Computed values

PBE+D3(BJ) gives ScB3N4 (space group Pmm2) (lattice fixed to that of AlB3N4) an average nearest-neighbour interatomic distance of 1.489 Å and a mean bond length between the Sc site and its 3 nearest neighbours of 1.758 Å.